Computed values

compound  system  theory  remark  enthalpy of mixing from the two-dimensional end members InGaSeTe and InGaSTe of the same structure type [meV atom⁻¹]
In3Ga3Se2STe3  sheet  PET-OMAD-S (machine-learned potential)  doubtful: the cell and its end members may not have kept one structure  -2.118